With r²SCAN+rVV10, we obtain for an unsupported (111) nanosheet comprising 3 cationic layers of m-HfO2 (P21/c) (with 4 H2O taken up on each face per 49 Å² cell) (remark: not checked against measurements) a cation-plane spacing d(1–2), numbered from the outermost plane, mean of top and bottom of 2.819 angstrom.
Calculations on an unsupported (011) nanosheet comprising 8 cationic layers of m-ZrO2 (P21/c) (with 3 HF taken up on each face per 38 Å² cell) with r²SCAN+rVV10 (remark: not checked against measurements) yield a cation-plane spacing d(1–2), numbered from the outermost plane, mean of top and bottom of 1.619 angstrom, a cation-plane spacing d(2–3), numbered from the outermost plane, mean of top and bottom of 2.107 angstrom, a cation-plane spacing d(3–4), numbered from the outermost plane, mean of top and bottom of 1.599 angstrom and a cation-plane spacing d(4–5), numbered from the outermost plane, mean of top and bottom of 2.124 angstrom.
Calculations on brookite TiO2(100) (Pbca, free-standing slab, 5 cation layers) (indexed on a 9.2 × 5.4 × 5.1 Å cell, bare) with r²SCAN+rVV10 (remark: not checked against measurements) yield a distance between cation planes 1 and 2, counting from the side with the higher vacuum potential of 2.204 angstrom, a distance between cation planes 2 and 3, counting from the side with the higher vacuum potential of 2.331 angstrom, a distance between cation planes 3 and 4, counting from the side with the higher vacuum potential of 2.220 angstrom and a distance between cation planes 4 and 5, counting from the side with the higher vacuum potential of 2.277 angstrom.
With r²SCAN+rVV10, we obtain for a slab model of the tetragonal Hf0.5Zr0.5O2 (112) surface (P42/nmc, free-standing, 10 cation layers) (indexed on a 3.6 × 3.6 × 5.2 Å cell, Hf and Zr in alternate planes, bare) (remark: not checked against measurements; it may have no barrier to the lower form; only metastable) a cation-plane spacing d(1–2), numbered from the outermost plane, mean of top and bottom of 1.492 angstrom, a cation-plane spacing d(2–3), numbered from the outermost plane, mean of top and bottom of 2.050 angstrom, a cation-plane spacing d(3–4), numbered from the outermost plane, mean of top and bottom of 1.757 angstrom, a cation-plane spacing d(4–5), numbered from the outermost plane, mean of top and bottom of 1.837 angstrom and a cation-plane spacing d(5–6), numbered from the outermost plane, mean of top and bottom of 1.812 angstrom.